Calculated properties

According to r2SCAN, AgPt5 (P4/mmm, no. 123) has an electron-phonon resistivity at 300 K of 16.5 μΩ·cm. According to LDA, SnPt2Se6 (C2/m, no. 12) has a volume of 22.0 Å3/atom. According to MACE-MPA-0 (machine-learned potential), Hg2Cd4SeTe5 (P3m1, no. 156) has a lowest zone-centre optic mode frequency (negative when imaginary) of 15.70 1/cm. According to LDA, HfSnO (P3m1, no. 156) (remark: without LO-TO splitting) has a highest optical phonon frequency at Γ of 439 1/cm. At the PBEsol level, Hg5MgS4Te2 (P3m1, no. 156) (remark: without LO-TO splitting) shows a highest optical phonon frequency at Γ of 326 1/cm. At the PBEsol level, InAu2Bi (Pmmn, no. 59) (remark: without LO-TO splitting) shows a highest optical phonon frequency at Γ of 172 1/cm. According to DD-RSH-CAM, cubic zirconium oxide (Fm-3m, no. 225) has a calculated energy gap of 6.01 eV. Measurements on it find a band gap of 5.8 eV (cubic fluorite, indirect). According to r2SCAN+D3(BJ), HfZrSe2Te2 (P-3m1, no. 164) (+0.5% biaxial strain in the (0001) plane) has a lowest zone-centre optic mode frequency (negative when imaginary) of 21.40 1/cm. According to BEEF-vdW, W3MoC4 (Amm2, no. 38) has a D(E) averaged from about 0.2 eV below to about 0.2 eV above EF of 0.167 states/eV per atom. According to Stillinger-Weber (force field), Hg4ZnS4Se (R3m, no. 160) has a bulk modulus K of 70 GPa. At the PET-OMat-S (machine-learned potential) level, CuAgCdSiTe4 (I-4, no. 82) shows a lowest zone-centre optic mode frequency (negative when imaginary) of 32.64 1/cm. At the PET-OMat-S (machine-learned potential) level, Ta2W2Al (I4/mmm) shows a lowest zone-centre optic mode frequency (negative when imaginary) of 95.65 1/cm. According to r2SCAN, Ag2InBiCl6 (R3, no. 146) (on the lattice of Na2InBiCl6) (remark: without LO-TO splitting) has a highest optical phonon frequency at Γ of 249 1/cm. According to PBEsol+DMFT, LuTi2Mn3 (P4/mmm, no. 123) has a long-time d-shell moment in the paramagnet (maximum over sites) of 1.146 μB, a largest instantaneous d-electron local moment of 2.236 μB and a mass enhancement m*/m of 2.013. According to HSE06, copper(III) fluoride (CuF3) (P6322, no. 182) (-1% biaxial strain in the (10-10) plane) has a calculated energy gap of 0.40 eV. According to r2SCAN, Ca3Se2Te (P-3m1, no. 164) has a calculated density of 3.972 g/cc, a mean nearest-neighbor separation of 3.024 angstrom, an a-axis lattice constant of 4.304 angstrom, a unit cell dimension c of 10.57 angstrom and an average distance from the Ca site to its 6 nearest neighbors of 3.048 angstrom. At the HSE06 level, CoNi3 (R-3m, no. 166) (+0.8% biaxial strain in the (0001) plane) shows a volume of 11.7 Å3/atom. According to rVV10, PtCl2Br2 (P2/m, no. 10) has an a-axis lattice constant of 5.631 angstrom, a b lattice parameter of 3.776 angstrom, a unit cell dimension c of 5.820 angstrom, a calculated density of 5.721 g/cc, a mean nearest-neighbor separation of 2.440 angstrom and an angle β between the conventional lattice vectors a and c of 93.07 °. At the LDA level, KInO2 (P63/mmc, no. 194) shows a heat of formation of -1.88 eV per atom. According to PET-OMat-S (machine-learned potential), CoAu2In2 (P3m1, no. 156) has a bulk modulus K of 85 GPa. According to SCAN+rVV10, Sc2IrZn (Fm-3m, no. 225) has a D(E) averaged from about 0.2 eV below to about 0.2 eV above EF of 0.490 states/eV per atom and a Fermi velocity averaged over the Fermi surface of 5.659 10⁵ m/s. According to HSE06, RbBrF2 (P63/mmc, no. 194) (+1% biaxial strain in the (0001) plane) has a calculated minimum vertical band gap of 4.662 eV, a strain energy of 0.305 meV atom⁻¹ and a mean in-plane normal stress in the tension-positive convention of 0.175 GPa. At the PBEsol level, Sc2AuZn (P4/mmm, no. 123) shows a D(E) averaged from about 0.2 eV below to about 0.2 eV above EF of 0.544 states/eV per atom, a Fermi velocity averaged over the Fermi surface of 3.587 10⁵ m/s, a G_VRH of 50.95 GPa, an aggregate Young's modulus Y (VRH) of 131.0 GPa, a polarization-averaged intraband plasma energy of 3.442 eV and an ab-plane unscreened plasma frequency of 2.730 eV. According to r2SCAN+D3(BJ), VMoSe3Te (P3m1, no. 156) (on the lattice of TaMoSe3Te) has a mean nearest-neighbor separation of 2.559 angstrom and an average distance from the V site to its 6 nearest neighbors of 2.519 angstrom.